Calculated properties

| Compound | Symmetry | System | Theory | Remark | Result |
|---|---|---|---|---|---|
| gas-phase dissociative ionization e⁻ + SiMe2(iPr) → SiMe(iPr) + CH3⁺ + 2 e⁻ | - | - | ωB97M-V//ωB97X-D3(BJ) | not checked against measurements | thermochemical threshold energy at 0 K 12.34 eV |
| gaseous SnH3⁺ | - | singlet, cation of: tin trihydride | ωB97X-D3(BJ) | - | Sn-H distance (center to ligand) 1.677 Å; H-Sn-H angle 120 degrees |
| I loss from MoI2* to give MoI* and I* on the Si-terminated (10-11) facet of hexagonal-phase MoSi2 | - | - | r²SCAN+rVV10//rev-vdW-DF2 | the same calculation in rev-vdW-DF2 missed its lab check; the surface itself rearranges | activation barrier from the adsorbed reactant 0.27 eV |
| 2H-WSe2 | - | Bi_Se defect | r²SCAN+rVV10 with HSE06 band edges | spin-orbit coupling matters here, and is left out; this method missed its lab check | transition level above valence band (0/-1) 0.32 eV; transition level below conduction band (0/-1) 1.18 eV |
| a-InGaZnO4 obtained at a quenching rate of 270 K ps⁻¹ | - | In atom (with a share of the trapped electrons; neighbours O at 2.12, 2.15, 2.26 and 2.54 Å; nearest metal Zn at 2.72 Å; 1.92 Å from the defect) at an O vacancy (charge 0; the missing O was bonded to 2 In and 1 Zn; nearest metals Zn at 1.7 Å, In at 1.9 Å, In at 2.4 Å, Zn at 2.9 Å and Zn at 3.1 Å) | DFT-r2SCAN | such values missed their lab check, which had only other elements; a learned potential made the glass | quadrupole coupling C_Q of ¹¹⁵In -345 MHz; field-gradient asymmetry η 0.51 |
| freestanding (001)-oriented HfO2 thin film 6 cation layers thick, cut from the ferroelectric orthorhombic Pca2_1 phase | - | polar axis c, 1×2 cell, with 2 × (OH⁻ added on the positive face and H⁺ added on the negative face), doped with 1 Ta for Hf and 1 N for O per 52 Å² cell, dopants in the middle layers | one-shot HSE06 on r²SCAN+rVV10 orbitals and geometries | not checked against measurements; sensitive to the arrangement of H; the k-mesh can miss a band edge | ionisation energy (polarization's positive face) 6.87 eV; ionisation energy (polarization's negative face) 5.92 eV; electron affinity (polarization's positive face) 2.27 eV; electron affinity (polarization's negative face) 1.32 eV; calculated band gap (counting any surface states) 4.60 eV |
| 4H-SiC | P63mc, no. 186 | K_C defect, at the 2b position with 4 silicon neighbors averaging 1.88 Å away, atoms exchanged with the elements in their pure form | DFT-HSE06 | not checked against measurements | formation energy with Fermi level at valence band top (charge 0) 12.71 eV; formation energy with Fermi level at valence band top (charge -2) 17.93 eV |
| Si(111), with one F on each top Si atom | - | etch step (*Si)SiF3 + H2O(g) → *SiH + SiF3(OH)(g) (H2O breaking the last Si-Si back bond; once the site has reacted with 2 F2), 1.15 nm² cell | HSE06-D3(BJ)//r²SCAN+rVV10 | an adsorbed atom starts beneath the surface; its k-points omit Γ, so the gap may be too wide; may include the relief of strain in an etched pit; other bonds change too | calculated gap of the thin slab with its surface states (after the step, with any gaseous product gone) 1.91 eV; highest occupied level of the slab (after the step, with any gaseous product gone, relative to vacuum) -7.26 eV; lowest unoccupied level of the slab (after the step, with any gaseous product gone, relative to vacuum) -5.35 eV |
| isolated Kr⁰–Au⁰ atom pair | - | projectile: Kr, target: Au at rest, energy: lab frame, scattering: classical, potential: repulsive part, state: lowest found | scalar-relativistic r²SCAN | not checked against measurements | nuclear stopping cross section (at 143 eV) 304 eV Å²; nuclear stopping cross section (at 428 eV) 595 eV Å²; nuclear stopping cross section (at 1425 eV) 1140 eV Å²; nuclear stopping cross section (at 4276 eV) 1880 eV Å² |
| Rh(acac)(cod) adsorbed on Rh(211) | - | acac: acetylacetonate, cod: 1,5-cyclooctadiene | rev-vdW-DF2 | this method missed its lab check | adsorption energy (negative if bound) -2.94 eV; formation energy (against Rh(s), CH4(g), H2O(g) and H2(g)) 10.60 eV |
| fcc Au | - | V_Au defect | DFT-PBEsol | this method missed its lab check | isotropic principal value of the elastic dipole (positive if it expands the crystal) -7.3 eV |
| a shorted capacitor of tetragonal (P4mm) BaTiO3 (001) between TiC(001) electrodes | - | 17 cation planes thick, ending in BaO, rock-salt TiC strained to fit the film, abrupt single-domain model, at the interface that the polarization points away from | r²SCAN+rVV10 | not checked against measurements; the electrode is strained by up to 8.2% | areal density of contacts from the film's O to the electrode's Ti 6.4 per nm²; shortest length of contacts from the film's O to the electrode's Ti 1.90 Å; mean length of contacts from the film's O to the electrode's Ti 1.90 Å; areal density of contacts from the film's Ba to the electrode's Ti 31.8 per nm²; shortest length of contacts from the film's Ba to the electrode's Ti 3.23 Å; mean length of contacts from the film's Ba to the electrode's Ti 3.50 Å |
| a-Al2O3/bixbyite In2O3(001) | - | In atom (bonded to 6 O at 2.12 to 2.24 Å; 5.9 Å into the bixbyite In2O3 from the interface) in a stack | PBEsol ΔSCF on HSE06 geometries | atoms' shifts narrowly missed their lab check; one small model of the interface | core-level In 3d binding-energy shift (relative to the mean line inside the bixbyite In2O3) 0.04 eV; initial-state part of the In 3d shift (relative to the mean line inside the bixbyite In2O3) 0.04 eV; final-state (screening) part of the In 3d shift (relative to the mean line inside the bixbyite In2O3) 0.00 eV |
| In2O3 in the amorphous phase | - | In atom (bonded to 5 O; 2.87 Å from the defect) at an O vacancy (charge +2; the missing O was bonded to 3 In; nearest metals In at 2.5 Å, In at 2.9 Å, In at 3.2 Å, In at 3.6 Å and In at 3.8 Å) | DFT-r2SCAN | such values missed their lab check, which had only other elements; a learned potential made the glass; includes a lasting rearrangement of the glass | quadrupole coupling C_Q of ¹¹⁵In 290 MHz; field-gradient asymmetry η 0.21 |
| bulk InAs (F-43m) in which 1.56% of the arsenic sites are occupied by selenium (impurity density 2.8×10²⁰ cm⁻³) | - | ordered neutral dopants, r2SCAN+rVV10 lattice parameters of the pristine host, spin-orbit coupling neglected | TASK on r²SCAN geometries | the same calculation in HSE06 missed its lab check; the sampled k-points may miss some valleys | Fermi level above the valence band edge 1.774 eV; rise of the absorption edge 1.217 eV; optical effective mass of the electrons 0.259 m_e; unscreened plasma energy 1.22 eV |
| amorphous Al2O3 with 7.2 OH per nm² | - | N atom (bonded to H and 2 C, and to Al of the surface) of intact adsorbed HNMe2, coverage 0.90 per nm² | r²SCAN+rVV10 | one small patch, and a learned potential made the glass; the surface is metastable, as it has a lower form | bond length N-H 1.02 Å; bond length N-C 1.48 Å; bond length N-Al (to the surface) 2.06 Å; height above the adsorbate-free surface's top heavy atom 0.1 Å |
| (-111) facet of monoclinic HfO2 hydroxylated to 2.3 terminal and 2.3 bridging OH sites per nm² | - | band of the Hf-O stretch of O bonded to C and Hf (mixed with the antisymmetric Hf-O stretch of O bonded to C and two Hf; one mode per cell) at the reacting site after the step O-H* + Hf(OMe)4 → O-Hf(OMe)3* + MeOH, 1.3 nm² surface cell | DFT-PBEsol | the product may have lower forms | mean length of the stretching bonds 1.936 Å |
| cubic Pt | Fm-3m, no. 225 | freestanding (110) thin film (t = 0.42 nm), 3-layer slab | r²SCAN on rescaled PBEsol geometries | not checked against measurements | excess energy over the bulk crystal (0 K) 0.949 eV/atom; excess energy per nominal surface area (0 K) 2.07 J/m² |
| electron-induced loss of a singly charged hydrogen cation from gas-phase HfHF leaving neutral HfF and 2 free electrons | - | - | CCSD(T)//ωB97X-D3(BJ) | not checked against measurements | thermochemical threshold energy at 0 K 16.24 eV |
| OSG (SiCOH) with one methyl group per Si atom (modeled as Si22C22O33H66) | - | reaction Si-CH3 + H2O → Si-OH + CH4 of one molecule with one Si-CH3 bond, for one 1.83 Å Si–C bond selected for low product energy, attacked Si coordinated by 3 O and 1 C, leaving C by 3 H and 1 Si, at 108°, 111° and 113° to the breaking bond | rev-vdW-DF2 on r²SCAN+rVV10 geometries | the same calculation in r2SCAN+rVV10 missed its lab check on reaction energies; the glass is a bond-switching model | reaction energy (from the free gas and the empty glass, with the by-product removed to the gas, negative if favourable) -1.30 eV |
| benzene adsorbed on bare anatase TiO2(101) | - | coverage 0.86 per nm², intact | r²SCAN+rVV10 | - | net Bader charge on the adsorbate 0.05 e; vacuum level shift on adsorption -0.30 eV |
| amorphous indium zinc oxide with an atomic In:Zn ratio of 1:1 | - | In atom (bonded to 6 O; 3.81 Å from the defect) at interstitial H (charge -1; as H on metal; nearest metals Zn at 1.7 Å, Zn at 1.8 Å, In at 2.8 Å, Zn at 2.9 Å and Zn at 3.1 Å) | HSE06 on r²SCAN geometries | such values missed their lab check, which had only other elements; a learned potential made the glass; usually not the lowest form at this charge | quadrupole coupling C_Q of ¹¹⁵In 106 MHz |
| P_S in free-standing monolayer Janus 2H-MoSSe | - | - | DFT-HSE06 | such sites, shapes and spins missed their lab check | net spin moment (charge -1) 0.0 μB; distance from the P atom to its nearest neighbour, Mo (charge -1) 2.43 Å; Bader charge of the P atom (charge -1) -0.46 e |
| the gas-phase reaction SiCl3(CH2CH2CH3) + Si(OH)(CH3)(OSiH3)2 → Si(CH3)(OSiH3)2(OSiCl2(CH2CH2CH3)) + HCl | - | second reactant: a molecular model of a silanol beside a methyl; surface modeled: a low-k organosilicate | ωB97M-V//ωB97X-D3(BJ) | not checked against measurements; part of the path wasn't followed, so the barrier may be higher | activation enthalpy at 298 K (from separated reactants, singlet path) 42.0 kJ/mol |